a 4-atom Cu cluster on bare IrO2(110), lowest flat-lying form by r²SCAN+rVV10 (remark: the thin slab distorts) -> r_min(Cu-Cu) within the cluster 2.44 Å, minimum distance to surface O atoms 1.94 Å, total Bader charge of the cluster 1.65 e, sum of the Hirshfeld spin moments of the cluster atoms 0.0 μ_B, binding energy of the cluster to the surface, relative to the free cluster in the same frozen geometry (positive if bound) 10.00 eV